Within r²SCAN, YAu₄Zn₂Al [R3̄m] is found to have a plasma frequency of 6.30 eV, an rms band velocity at the Fermi level of 9.32 ×10⁵ m/s, a λ × ρ_0 of 11.9 ×10⁻¹⁶ Ω m², a lowest plasma frequency ω_p of 5.27 eV, a maximum plasma frequency of 6.75 eV and a ρ × λ (best axis) of 10.6 ×10⁻¹⁶ Ω m².
Within r²SCAN, TlBiW₂O₈ [C2/c] is found to have an n-type DOS effective mass of 1.9 mₑ, a CB effective density of states at 300 K of 6.4e+19 cm⁻³, an energy difference between the first and second conduction bands of 0.23 eV, a hole effective mass of 1.4 mₑ, a hole DOS mass m_dh of 2.6 mₑ and an effective valence band density of states (300 K) of 1.1e+20 cm⁻³.